Simulation summary

r²SCAN+rVV10 gives C14H13CuN5O2 [#2] a volume of 9 Å³ per atom.